Simulation summary

Within r2SCAN+rVV10, BiCaClO₂ (space group I4mm, #107) is found to have an E_form of -2.27 eV per atom.
Within HSE06 hybrid DFT, Cu6SbAsS8 (space group P-42m) is found to have a bandgap calculated with spin–orbit coupling (SOC) of 0.50 eV.